{"formula": "Co2Al5", "sg": "P63/mmc", "case": "In-on-Al substitution (next to 10 Al and 3 Co), 1 in every 20 substituted", "xc": "OFR2", "remark": "doubtful: it includes the strain energy of another functional's geometry", "ΔE_sub [eV]": 0.91}
{"formula": "ordered Hf1.5Ti0.5GaSi2", "sg": "Cm", "xc": "DFT (r2SCAN)", "density of electronic states g(E) within roughly 0.4 eV on either side of the Fermi level [states/eV per atom]": 0.423, "mixing energy relative to Hf2GaSi2 and Ti2GaSi2 in the Immm structure [meV per atom]": 9.089}